Computed values

G0W0@ωB97X-D3(BJ)//ωB97X-D3(BJ) predicts that gaseous S(NMe2)2 (name: bis(dimethylamido)sulfur) (remark: not checked against measurements) has a binding energy of the occupied level numbered 16 from the HOMO, degenerate sets counted once of 20.8 eV, a binding energy of the occupied level numbered 17 from the HOMO, degenerate sets counted once of 23.1 eV, a binding energy of the occupied level numbered 18 from the HOMO, degenerate sets counted once of 23.1 eV, a binding energy of the occupied level numbered 19 from the HOMO, degenerate sets counted once of 27.9 eV and a binding energy of the occupied level numbered 20 from the HOMO, degenerate sets counted once of 29.0 eV.